Simulation summary

- KCu(NO3)2 in R-3: DFT-r2SCAN net moment 0.0 μB per atom
- MnSnO4 in P21/c: r2SCAN+U energy of formation -1.9 eV per atom